First-principles data

We ran LDA on CdSn3O4 (Pmm2, no. 25) and found that its calculated Eg is 0.00 eV.